Simulation summary

With r2SCAN+rVV10, we obtain for an m-ZrO2 (-101) slab in vacuum (P21/c, 3 cation layers) (pristine surface) (remark: not checked against measurements; the film left that phase as it relaxed, and what it became depends on the search) an out-of-plane distance between metal-ion layers 1 and 2, numbered from each free surface and averaged over the two of 1.685 Å.
With r2SCAN+rVV10, we obtain for a freestanding (110)-oriented HfO2 thin film 8 cation layers thick, cut from the ferroelectric orthorhombic Pca2_1 phase (polar axis along c, 1 H2O adsorbed on each surface per 36 Å² cell) (remark: not checked against measurements) an out-of-plane distance between metal-ion layers 1 and 2, numbered from each free surface and averaged over the two of 1.446 Å, an out-of-plane distance between metal-ion layers 2 and 3, numbered from each free surface and averaged over the two of 2.118 Å, an out-of-plane distance between metal-ion layers 3 and 4, numbered from each free surface and averaged over the two of 1.538 Å and an out-of-plane distance between metal-ion layers 4 and 5, numbered from each free surface and averaged over the two of 2.069 Å.
Calculations on a freestanding (100)-oriented Hf0.5Zr0.5O2 thin film 6 cation layers thick, cut from the ferroelectric orthorhombic Pca2_1 phase (-3% in-plane biaxial strain, no adsorbates, polar axis along [001], Hf and Zr on alternating planes) with r2SCAN+rVV10 (remark: not checked against measurements) yield an interlayer separation Δz between cation planes 1 and 2 (plane 1 at the positive polar surface) of 2.723 Å, an interlayer separation Δz between cation planes 2 and 3 (plane 1 at the positive polar surface) of 2.701 Å, an interlayer separation Δz between cation planes 3 and 4 (plane 1 at the positive polar surface) of 2.693 Å, an interlayer separation Δz between cation planes 4 and 5 (plane 1 at the positive polar surface) of 2.702 Å and an interlayer separation Δz between cation planes 5 and 6 (plane 1 at the positive polar surface) of 2.735 Å.